Ru solutes at the symmetric Σ3 (111)[1-10] tilt boundary in bcc W, 1.44 solute atoms/nm² | DFT (r2SCAN) (remark: this method missed its lab check) | segregation energy at the most favorable segregation site, referenced to the lowest-energy bulk W site (negative means segregation is favorable): -1.54 eV